Compound	Symmetry	Theory	Formation enthalpy [eV atom⁻¹]
orthorhombic CaNi2O10P2	Fddd	r2SCAN+U	-2.0